Computed values

titanyl fluoride (Pm, #6) was studied in DFT (r2SCAN), where its net magnetic moment equals 0.0 μB/atom. Within phonons alone in PBEsol, at 300 K, ScNi2In (Fm-3m, #225) is found to have a mean free path of electrons at 300 K of 7.0 nm. Within DFT (PBEsol), Ni3TlN (Pm-3m) is found to have a density of 11.47 g/cm³ and a states at Fermi level of 0.43 per eV per atom. LiReO4·H2O (P-1, #2) was studied in DFT (r2SCAN), where its volume equals 12 Å³/atom. Within DFT (r2SCAN), Ca5MgP4 (Pmn21, #31) is found to have an electronic permittivity of 7.32. Within DFT (r2SCAN), cubic perovskite ScRh3B is found to have a net magnetic moment of 0.0 μB/atom. Within DFT (r2SCAN), Tl4BS3Br (Cm, #8) is found to have a density of 6.44 g/cm³, an energy above competing phases of 42 meV/atom and a cohesive energy of 3.33 eV/atom. Within DFT (PBEsol), BaHg2In6 (P4/mmm) is found to have a volume of 27 Å³/atom. Within hybrid DFT (HSE06), CuAlGeTe4 (I-4, #82) is found to have a calculated band gap of 0.8 eV. Within r²SCAN with independent particles and HSE06's gap, NaCa4Nb3S12 (P21/c, #14) (gap: HSE06, wavelength: 589, thickness: 500) is found to have a spread of the onset of absorption between polarisations of 0.02 eV, an absorption coefficient at 589 nm of 0.00 per μm, a limiting solar efficiency of a film 500 nm thick of 3.4 %, an electronic permittivity by independent particles of 5.02 and a Abbe number of 9.5. KSnAs (P63mc) (temperature: 600, doping: 20) was studied in DFT (r2SCAN), where its ratio of the best axis's power factor to that of a mix of grains, with holes equals 2.18. Within DFT (r2SCAN), LiAgSb (F-43m, #216) is found to have a ratio of the second-greatest to the greatest of the three principal plasma energies of 1.